First-principles data

compound & symmetry & functional & result \\
\hline
Gd₅Ga₃ & #130 & DFT (r2SCAN) & states at the Fermi level 0.71 per eV per atom \\
MoNi₁₄Ge & #123 & DFT (r2SCAN) & nearest neighbours (Ni–Ni) 2.46 Å; nearest neighbours (Mo–Ni) 2.50 Å; nearest neighbours (Ni–Ge) 2.50 Å \\
Zr₂RhIrAs₂ & #6 & DFT (r2SCAN) & elastic constant (C11) 258 GPa; elastic constant (C12) 121 GPa; elastic constant (C13) 114 GPa; elastic constant (C22) 258 GPa; elastic constant (C23) 114 GPa; elastic constant (C33) 265 GPa \\
K₃PaTi₂Te₆ & #12 & r2SCAN+rVV10 & volume 32.0 Å³ per atom \\
SrCuInS3 & Cmcm & r2SCAN shifted to the HSE06 gap & calculated onset above band gap 0.16 eV; onset of direct absorption at 10 per μm 2.56 eV; direct absorption at 589 nm 3.7 per μm; efficiency of an ideal solar cell 0.5 μm thick by direct absorption 25.8 % \\
Ba2SiTe5 & Cm & r2SCAN+rVV10 & calculated least direct gap 0.52 eV; calculated band gap with spin-orbit coupling 0.35 eV \\
NdMgCu₄ & #216 & DFT (r2SCAN) & elastic constant (C11) 138 GPa; elastic constant (C12) 73.8 GPa; elastic constant (C44) 47.4 GPa \\
Sr₆Ca₂Mg & #136 & DFT (r2SCAN) & magnetisation 0.009 T; spin polarisation at Fermi level -17 % \\
BaLaCuSe₂S & #63 & r2SCAN+rVV10 & band centre from the valence band top (filled shells, Cu 3d) -1.56 eV; electrons per atom (filled shells, Se 4p) 5.0; band centre from the valence band top (filled shells, Se 4p) -2.08 eV; electrons per atom (filled shells, S 3p) 5.0; band centre from the valence band top (filled shells, S 3p) -2.93 eV \\
Pd₆CuAg & #123 & DFT (r2SCAN) & magnetisation 0.055 T; spin polarisation at Fermi level -7 % \\
TlNpTiO₆ & #149 & hybrid DFT (HSE06) & calculated band gap 2.29 eV \\
Na₅TaO₅ & #15 & DFT (r2SCAN) & nearest neighbours (Ta–O) 1.89 Å; nearest neighbours (Na–O) 2.27 Å \\
HfZr₂Pd₄As₄ & #6 & DFT (r2SCAN) & formation energy -0.91 eV per atom \\
Na₂AsS₃ & #12 & DFT (r2SCAN) & electron effective mass 0.99 electron masses \\
BaSrF4 & P4/mmm & DFT (r2SCAN) & formation energy -4.20 eV per atom \\
CaScP & #139 & DFT (r2SCAN) & volume 22.4 Å³ per atom \\